First-principles data

GGA-PBE run on TiNbAl6 (C2/m), (010) surface, 5.8 Å film finished: surface energy per unit area = 1.9 J m-2
PET-OMat-S (machine-learned potential) run on InGa5PAs5 (#156), neutral gallium monovacancy (site 5 of 5), 36-atom supercell, elemental reference states finished: defect formation energy = 1.8 eV
DFT-LDA run on Ge2SiC (#156) finished: DOS within ~0.4 eV of E_F = 0.136 states/eV per atom
GGA-PBEsol run on (11-20) InGa2AlSb4 surface (#160), 8.8 Å thick finished: electron affinity = 4.0 eV
PET-MAD-S 1.6 (machine-learned potential) run on Cd2Zn2S3Se (#6), neutral sulfur monovacancy (site 3 of 3), 32-atom supercell, elemental reference states finished: defect formation energy = 2.5 eV
rev-vdW-DF2 run on SnGeSeTe (#6), isolated sheet, 1-layer-thick film finished: mean distance to the closest neighbouring atom = 2.729 Å, thickness d from the bottommost to the topmost atom = 8.732 Å, length of lattice vector a = 4.197 Å, lattice parameter b = 4.593 Å
r2SCAN meta-GGA run on Zr5ScGaTe2 (#38) finished: enthalpy of formation = -0.7 eV atom⁻¹
PET-MAD-S 1.6+D3(BJ) (machine-learned potential) run on SnSiGe2 (#122), neutral germanium-on-tin antisite, (001) biaxial strain ε = -3%, 32-atom cell, relative to the pure elements finished: defect formation energy = -0.1 eV
PBE+D3 run on (110) β′-CuZn surface, 10.3 Å thick (remark: doubtful: it includes the strain energy of another functional's geometry) finished: surface energy per unit area = 1.8 J m-2
r2SCAN meta-GGA run on Sb4S3Te3, neutral tellurium monovacancy (site 2 of 3) in a sheet, supercell size: 20 atoms (remark: doubtful) finished: electron affinity = 4.4 eV
GGA-PBEsol run on (001) MoAlB MAB phase surface, 9.3 Å thick finished: DOS within ~0.2 eV of E_F = 0.439 states/eV per atom
rVV10 run on MoSTe (#8), isolated sheet, 3-layer stack finished: hole eff. mass (directional harmonic avg.) = 2.064 m_e
MACE-MPA-0 (machine-learned potential) run on MgHgZn2O4 (#156) finished: average volume per atom = 14 A^3/atom
GGA-PBE run on AuSn4, (001)-cut slab, thickness of about 10 Å, with substitution of the outermost Sn by In finished: vacuum work function = 3.8 eV
DFT-LDA run on HgZnSeS (P3m1) finished: calculated band gap = 0.0 eV
HSE06 hybrid DFT run on Bi2TiMoO8 (#5), neutral titanium-on-bismuth antisite (site 2 of 2), supercell size: 24 atoms finished: calculated largest gap near E_F = 1.559 eV, calculated highest occupied to lowest unoccupied eigenvalue gap = 1.073 eV, total magnetic moment per cell = 1 μB, largest local magnetic moment (spin contribution) = 0.733 μB
GGA-PBE run on Au, (111) film, about 9 Å thick, with Fe for the outermost Au finished: magnetic moment = 0.7 μB per atom
GGA-PBEsol run on In2AlAsSb2 (P3m1), (11-20) surface, 8.8 Å film finished: E_vac − E_VBM = 4.8 eV
GGA-PBE run on GeSi3O8 (#10), nitrogen substitutional on oxygen (site 4 of 4), 12.5% N-doped finished: calculated largest gap near E_F = 1.885 eV
r2SCAN+D3(BJ) run on BiSbSeTe2 (#160), isolated sheet, 2-layer stack finished: cleavage energy E_cl = 0.3 J m-2
GGA-PBEsol run on Sc2Y (R-3m), (11-20) surface, 8.4 Å film finished: vacuum work function = 3.1 eV
GGA-PBE run on SrBe3O4 (P-62c), Ba substituting for Sr, 1 in 6 finished: length of lattice vector a = 4.637 Å, c = 9.050 Å, average distance from the dopant site to its 17 nearest neighbors = 2.929 Å, ΔV/V (per-atom volumes) = 1.049 %
HSE06 hybrid DFT run on ScBi2AlO6 (R3), Sn substituting for Bi (site 1 of 2), 1 in 6 finished: calculated highest occupied to lowest unoccupied eigenvalue gap = 0.859 eV, largest local magnetic moment (spin contribution) = 0.388 μB
GGA-PBE run on (100) LaNiSi surface (#109), 4.2 Å thick finished: surface energy per unit area = 1.2 J m-2